DFT results

formula, space group, functional, density [g/cm³], energy above the convex hull of competing phases [meV atom⁻¹], atomisation energy per atom [eV atom⁻¹]
NaCaYS₃ (sodium calcium yttrium sulfide), #44, r²SCAN, 3.05, 17, 4.92